Q: What does DFT-HSE06 give for BiMg8 [I4/mmm, #139] (remark: doubtful: it includes the strain energy of another functional's geometry)?
A: The enthalpy of formation is -0.05 eV per atom.

Task: estimate the vdW-DF2 result for Ba2Al [C2/m] (remark: doubtful: it includes the strain energy of another functional's geometry).
Answer: enthalpy of formation -0.16 eV per atom

Task: estimate the N12 result for Mo2Ta4ZrHfC6 [Pm, #6] (remark: doubtful: it includes the strain energy of another functional's geometry).
Answer: enthalpy of formation -0.53 eV per atom

Task: estimate the DFT-PBEsol result for Nb2CN [Cmc21, #36].
Answer: enthalpy of formation -0.80 eV per atom

Q: What does MS-B86bl give for K2Hf2Br5Cl [Amm2] (remark: doubtful: it includes the strain energy of another functional's geometry)?
A: The enthalpy of formation is -1.22 eV per atom.

Task: estimate the DFT-r2SCAN result for Ag3Sc3Te2Se4 [C2/m, #12].
Answer: enthalpy of formation -1.16 eV per atom

Q: What does DFT (LDA) give for Sn6Pb2Se5S3 [Cm, #8] (remark: doubtful: it includes the strain energy of another functional's geometry)?
A: The enthalpy of formation is -0.46 eV per atom.

Task: estimate the DFT (LDA) result for W4ZrHf [F-43m, #216].
Answer: enthalpy of formation -0.14 eV per atom